Calculated properties

formula; case; theory; remark; quadrupole coupling C_Q of ¹⁷O [MHz]; field-gradient asymmetry η
amorphous In-Ga-Zn oxide (In:Ga:Zn = 1:3:6); "O atom (bonded to 2 Ga and 2 Zn; 3.55 Å from the defect) at interstitial H (charge -1; as a hydroxyl; nearest metals Ga at 2.3 Å, Zn at 2.3 Å, Zn at 2.6 Å, Zn at 2.7 Å and Zn at 2.8 Å)"; DFT (r2SCAN); "such values missed their lab check; a learned potential made the glass; metals trap two of the electrons, and in HSE06 such forms are almost never as stable as charge +1"; -2.11; 0.49